Computed values

crystal; space group; method; formation enthalpy [eV per atom]
As3BaTc3; P63/m; r2SCAN+rVV10; -0.64
KPSn; R3m; r2SCAN+rVV10; -0.46
CoO4V; Cmmm; HSE06; -1.75
Br2GaH2P; Imm2; r2SCAN; -0.55
AsRu; Pnma; r2SCAN; -0.31
AgCaO2; Cmme; r2SCAN+rVV10; -1.78
NNaSn; P63mc; optB86b-vdW; -0.18
CaH4Y; P4/mmm; r2SCAN; -0.70